Computed values

rhombohedral InFe$_{2}$O$_{4}$ [R-3m] / vdW-DF-C09 / net magnetization 1.28 μB per atom
nickel(II) oxide (NiO), atomically thin sheet, same cell size and shape as SnO / HSEsol / net magnetization 0.00 μB per atom
FeZrF6 [Fm-3m] / PBEsol / net magnetization 0.50 μB per atom
trigonal Ni$_{9}$Fe$_{2}$Mn [P-3m1], +3% biaxial strain parallel to (0001) / r2SCAN / net magnetization 1.35 μB per atom